Calculated properties

Formula; Symmetry; Case; Functional; Near-Fermi-level density of states (DOS, window half-width ≈ 0.4 eV) [states/eV per atom]
Hf3FeN; Cmcm; Al substituting for Fe, 1 in 6; r2SCAN meta-GGA; 0.558
Al4Pt2RhRu; P4mm; -; BEEF-vdW; 0.308